When Y$_{4}$S$_{3}$O$_{4}$ (#38) (at p = 3 GPa) is calculated with DFT (PBEsol), the calculated smallest direct gap is 2.006 eV.
When Ba$_{4}$PtPd (#12) is calculated with hybrid DFT (HSE06), the V/N is 46.8 Å^3/atom.
We ran rev-vdW-DF2 on InAl$_{3}$S$_{4}$ (#186) and found that its E$_{f}$ is -0.89 eV atom⁻¹.
We ran DFT (LDA) on CsBi$_{2}$ (#227) (remark: doubtful: it includes the strain energy of another functional's geometry) and found that its E$_{f}$ is -0.42 eV atom⁻¹.
We ran DFT (PBEsol) on Zr2V2SiGe (I4mm) and found that its N(E) within ~0.2 eV of E$_{F}$ is 0.575 states/eV per atom.
We ran DFT (PBEsol) on MnNbGaC (#187) and found that its V/N is 12.4 Å^3/atom.
We ran DFT (r2SCAN) on HfTiCo2B6 (C2/m) (pressurized to 5 GPa) and found that its maximum distance from Co to its first-shell neighbors is 2.258 Å and its volumetric change is -1.772 %.
We ran HLE17 on Ag$_{2}$Al$_{3}$ (#139) (remark: doubtful) and found that its N(E) within ~0.2 eV of E$_{F}$ is 0.316 states/eV per atom.